Calculated properties

r2SCAN predicts that Cl at the Σ7 (321)[-111] symmetric tilt grain boundary in bcc Mo (interstitial, 1.08 solute atoms per nm²) has a shortest Cl-Mo distance of 2.31 Å, a Bader charge of the Cl solute of -0.95 e and an expansion normal to the boundary, relative to the clean one of 0.16 Å.